{"formula": "reaction Ru(dmbd)(CO)* → Ru(CO)* + dmbd* on Ru(0001)", "case": "dmbd: 2,3-dimethylbutadiene", "xc": "RPBE//rev-vdW-DF2", "remark": "this method puts whole depositions too far uphill", "ΔE_r (each adsorbed species calculated separately) [eV]": 0.14}